DFT results

r2SCAN meta-GGA gives trigonal CoNi7Cu4 (P-3m1, no. 164) a worst-axis ρ0λ of 12.2 ×10⁻¹⁶ Ω m² and a spin polarization P of the electric current of 44 %.

r2SCAN meta-GGA predicts that tetragonal La2MgNi3Ge4 (P-4m2, no. 115) has a worst-axis ρ0λ of 34.4 ×10⁻¹⁶ Ω m².

r2SCAN meta-GGA gives Sr2Au3Al4Sn (P-4m2) a worst-axis ρ0λ of 27.8 ×10⁻¹⁶ Ω m².

r2SCAN meta-GGA predicts that tetragonal BaEu (P4/nmm, no. 129) has a worst-axis ρ0λ of 480 ×10⁻¹⁶ Ω m².

r2SCAN meta-GGA predicts that orthorhombic ZrTi2Co2 (Cmc21, no. 36) has a worst-axis ρ0λ of 26.9 ×10⁻¹⁶ Ω m².

r2SCAN meta-GGA gives Au3Ge (Pmm2) a worst-axis ρ0λ of 11.5 ×10⁻¹⁶ Ω m².

r2SCAN meta-GGA predicts that Sr2Pt8Ge (Amm2) has a worst-axis ρ0λ of 23.9 ×10⁻¹⁶ Ω m².

r2SCAN meta-GGA gives monoclinic Sc8PdAg2 (C2/m, no. 12) a worst-axis ρ0λ of 84.5 ×10⁻¹⁶ Ω m².

r2SCAN meta-GGA gives tetragonal ScTaRu (I4/mmm, no. 139) a worst-axis ρ0λ of 50.0 ×10⁻¹⁶ Ω m².

r2SCAN meta-GGA gives Zr4Ru2Rh (R-3m) a worst-axis ρ0λ of 15.7 ×10⁻¹⁶ Ω m².

r2SCAN meta-GGA gives Hf2TiRh4As4 (Pm) a worst-axis ρ0λ of 47.6 ×10⁻¹⁶ Ω m².

r2SCAN meta-GGA predicts that tetragonal Nb2VGa2 (P4/mbm, no. 127) has a worst-axis ρ0λ of 26.1 ×10⁻¹⁶ Ω m² and a spin polarization P of the electric current of -28 %.

r2SCAN meta-GGA predicts that orthorhombic PdAu4In2 (Cmmm, no. 65) has a worst-axis ρ0λ of 14.3 ×10⁻¹⁶ Ω m².

r2SCAN meta-GGA gives hexagonal Re2C (P63/mmc, no. 194) a worst-axis ρ0λ of 16.0 ×10⁻¹⁶ Ω m².

r2SCAN meta-GGA gives orthorhombic SrCaZnGa (Amm2, no. 38) a worst-axis ρ0λ of 40.9 ×10⁻¹⁶ Ω m².

r2SCAN meta-GGA predicts that hexagonal ordered Hf0.5Zr0.5Ni3 (P63/mmc, no. 194) has a worst-axis ρ0λ of 47.1 ×10⁻¹⁶ Ω m².